Calculated properties

Pb2CGe (P3m1, No. 156) was studied in LAK, where its DOS within ~0.2 eV of EF equals 0.260 states/eV per atom.
Within DFT-PBEsol, Ti2SnO6 (C222, No. 21) (remark: doubtful) is found to have a me* of 1.58 m_0.
Within DFT-PBEsol, Ga2AlN3 (I-4m2, No. 119) is found to have a polycrystalline shear wave velocity of 4.582 km/s and a θD^el of 680.4 K.
sphalerite-type CdTe was studied in r2SCANh, where its theoretical lowest direct bandgap equals 1.793 eV. As measured, it has a band gap of 1.49 eV (zincblende, 298 K, direct).
Cd4Mg3ZnTe8 (I-4m2) (at 1 GPa) was studied in DFT-PBEsol, where its volumetric change equals -2.312 %.
Within DFT-r2SCAN, Cr2CN (R-3m, No. 166) (moments aligned ferromagnetically) (remark: doubtful) is found to have a volume per atom of 9.0 Å3/atom.
LiCo3Fe3Ge4 (R3m, No. 160) was studied in PET-OMat-S (machine-learned potential), where its enthalpy of formation equals -0.18 eV/atom.
Within revTPSS, NiCu5Al2 (R-3m, No. 166) (constrained to the AgCu5Al2 lattice) is found to have a DOS within ~0.2 eV of EF of 0.347 states/eV per atom.